PBEsol gives NiZnGa<sub>4</sub> intermetallic (C2/m) a lattice constant a of 7.063 Å, a b-axis length of 4.056 Å, a unit cell dimension c of 7.147 Å, a theoretical density of 6.943 g/cm3, an average distance from each atom to its closest neighbor of 2.428 Å and a conventional unit cell angle β of 109.7 deg.
PBE0@PBE gives the AsIr<sub>2</sub>S<sub>2</sub>Sb(001) surface (P2<sub>1</sub>) (11.8 Å film) an electron affinity of 4.15 eV.